Simulation summary

| crystal | space group | case | method | calculated electronic band gap [eV] |
|---|---|---|---|---|
| GeSb2SeTe3 | Imm2 | at p = 2 GPa | DFT (PBEsol) | 0.00 |